DFT results

H2 on Ru(10-15) by detailed balance with unit sticking on RPBE//rev-vdW-DF2 (remark: the same calculation in rev-vdW-DF2 missed its lab check on binding energies) -> common logarithm of the desorption rate coefficient k_des in s⁻¹ at 200 °C 10.0, common logarithm of the desorption rate coefficient k_des in s⁻¹ at 300 °C 10.7, common logarithm of the desorption rate coefficient k_des in s⁻¹ at 400 °C 11.1
BH2N(CH3)2 on Mo(321) by detailed balance with unit sticking on rev-vdW-DF2 (remark: this method missed its lab check on binding energies) -> common logarithm of the desorption rate coefficient k_des in s⁻¹ at 200 °C -7.0, common logarithm of the desorption rate coefficient k_des in s⁻¹ at 300 °C -2.7, common logarithm of the desorption rate coefficient k_des in s⁻¹ at 400 °C 0.3